- AgAu2SI [No. 4]: r2SCAN+rVV10 ΔH_f -0.10 eV/atom